DFT results

Within scalar-relativistic PBE0, a single gas-phase pair of neutral Ca and Bi atoms (lowest electronic state found, classical scattering by the repulsive part of the potential, by centre-of-mass energy) (remark: not checked against measurements) is found to have a cross section for momentum transfer at an energy of 100 eV of 5.20 Å², a cross section for momentum transfer at an energy of 300 eV of 3.11 Å², a cross section for momentum transfer at an energy of 1000 eV of 1.64 Å² and a cross section for momentum transfer at an energy of 3000 eV of 0.848 Å².